Simulation summary

When the neutral point defect O_i in Hf6GeAs2 (space group P31m) (27-atom simulation cell, with respect to the elemental phases) is calculated with SevenNet-0 (machine-learned potential), the energy of formation is -3.37 eV.

When the (0001) surface of Ni3In intermetallic (space group P63/mmc) (4.2 Å thin film) is calculated with HSE (remark: doubtful), the work function is 4.24 eV.

We ran LDA on the point defect Hf_Zr in a sheet of ZrSe2I2 (x_Hf = 25%) and found that its E_vac − E_VBM is 5.98 eV.

We ran HSE on the neutral point defect O_i in sodium bismuth titanium oxide NaBiTi2O6 (space group P4mm) (30-atom host supercell) and found that its calculated widest gap in the density of states around EF is 3.679 eV and its calculated energy gap between occupied and unoccupied states is 3.679 eV. Measurements on undoped Na0.5Bi0.5TiO3 (alloy, R3c) find an optical gap of 3.03 eV (ceramic, direct-gap Tauc plot, UV-visible Tauc plot).

We ran GGA-PBEsol on antiperovskite Sr3SnO (space group Pm-3m) and found that its K0 is 49 GPa.

We ran GGA-PBEsol on the point defect Zn_Cu in palladium copper arsenide Pd6CuAs (space group C2/m) (1-in-4 replacement) and found that its substitutional energy is -0.69 eV.

When the neutral point defect Ni_Ir in HfIrRhNi intermetallic (space group Pmmm) (32-atom simulation cell, with respect to the elemental phases) is calculated with HSE (remark: doubtful: it includes the strain energy of another functional's geometry), the energy of formation is 0.47 eV.

We ran BEEF-vdW on the (10-10) surface of Ba6Pt2Au intermetallic (space group P-31m) (20.5 Å thin film) and found that its work function is 2.56 eV.